formula, symmetry, case, theory, remark, result
ScNbGe, I4/mmm, "(001) surface plane, film 7.4 angstroms in thickness", r2SCAN meta-GGA, -, workfunction 2.91 eV
Cu2ZnSnS4 (CZTS), I-42m, "manganese-for-copper substitution, Mn doping level: 12.5%", r2SCAN meta-GGA, "doubtful: the moment doesn't fit the electron count, so bands are partly filled on this k-mesh", net spin magnetization integrated over the cell 4.667 Bohr magnetons; maximum local spin moment 4.273 Bohr magnetons
HfAgCuIn, F-43m, -, HSE06 hybrid DFT, doubtful: it includes the strain energy of another functional's geometry, ΔHf -0.10 eV atom⁻¹
Rh5Pt4, I4/mmm, "(001) surface plane, film 5.8 angstroms in thickness", r2SCAN meta-GGA, -, workfunction 5.31 eV
Sc7Ge2Te2, Imm2, "(010) surface, 6.9 Å film", optB88-vdW, doubtful: it includes the strain energy of another functional's geometry, surface energy per unit area 1.56 J m⁻²
Zr5SeS3, Cm, -, DFT (PBEsol), -, average volume per atom 20.2 A^3/atom
SrPtPoO6, P312, -, rMS-RPBEl, doubtful: it includes the strain energy of another functional's geometry, ΔHf -1.10 eV atom⁻¹
Hf2Mo3Cr, R-3m, -, r2SCAN+rVV10, -, DOS near EF (about ±0.4 eV) 0.572 states/eV per atom